Simulation summary

crystal & symmetry & case & functional & result \\
\hline
wurtzite AlN & P63mc & C on N's site next to C on N's site, charge +4, Cs symmetry, atom: the other of the defect's two C, with 1 C and 3 Al as neighbours & DFT-r2SCAN & largest wavenumber from the one-atom partial Hessian (rest of the lattice frozen) 1321 cm⁻¹; single-atom vibrational frequency along the axis of intermediate stiffness with all other atoms frozen 442 cm⁻¹; lowest vibrational wavenumber from the single-atom partial Hessian (all other atoms frozen) 420 cm⁻¹ \\
ferroelectric orthorhombic hafnium oxide & - & defect pair of interstitial H and interstitial H, charge -2, C1 symmetry, atom: the defect's H with the longer distance to its nearest Hf, with 3 Hf, 1 H and 4 O as neighbours & DFT-r2SCAN & largest wavenumber from the one-atom partial Hessian (rest of the lattice frozen) 1619 cm⁻¹; single-atom vibrational frequency along the axis of intermediate stiffness with all other atoms frozen 1378 cm⁻¹; lowest vibrational wavenumber from the single-atom partial Hessian (all other atoms frozen) 1014 cm⁻¹ \\
cubic boron nitride & - & defect pair of Si on the B site and O on the N site, charge 0, Cs symmetry, atom: the defect's O, with 2 B and 1 Si as neighbours & RPBE at r2SCAN's lattice & largest wavenumber from the one-atom partial Hessian (rest of the lattice frozen) 853 cm⁻¹ \\
c-indium oxide & - & defect pair of N on the O site and Mg on the In site, charge +1, C1 symmetry, atom: the defect's Mg, with 5 O and 1 N as neighbours & DFT-r2SCAN & largest wavenumber from the one-atom partial Hessian (rest of the lattice frozen) 378 cm⁻¹; single-atom vibrational frequency along the axis of intermediate stiffness with all other atoms frozen 345 cm⁻¹; lowest vibrational wavenumber from the single-atom partial Hessian (all other atoms frozen) 296 cm⁻¹ \\
zinc blende gallium arsenide & - & defect pair of Zn on the Ga site and N on the As site, charge -1, C3v symmetry, atom: the defect's N, with 3 Ga and 1 Zn as neighbours & DFT-r2SCAN & largest wavenumber from the one-atom partial Hessian (rest of the lattice frozen) 478 cm⁻¹; single-atom vibrational frequency along the axis of intermediate stiffness with all other atoms frozen 478 cm⁻¹; lowest vibrational wavenumber from the single-atom partial Hessian (all other atoms frozen) 412 cm⁻¹ \\
alpha-alumina & R$\bar{3}$c, no. 167 & defect pair of Hf on the Al site and C on the O site, charge 0, C1 symmetry, atom: the defect's C, with 3 Al and 1 Hf as neighbours & DFT-r2SCAN & largest wavenumber from the one-atom partial Hessian (rest of the lattice frozen) 880 cm⁻¹; single-atom vibrational frequency along the axis of intermediate stiffness with all other atoms frozen 773 cm⁻¹; lowest vibrational wavenumber from the single-atom partial Hessian (all other atoms frozen) 580 cm⁻¹ \\
4H-silicon carbide & - & defect pair of interstitial N and N on the C site, 4H polytype, charge +1, Cs symmetry, atom: the defect's N nearest to Si, with 4 Si as neighbours & DFT-r2SCAN & largest wavenumber from the one-atom partial Hessian (rest of the lattice frozen) 724 cm⁻¹; single-atom vibrational frequency along the axis of intermediate stiffness with all other atoms frozen 613 cm⁻¹; lowest vibrational wavenumber from the single-atom partial Hessian (all other atoms frozen) 571 cm⁻¹ \\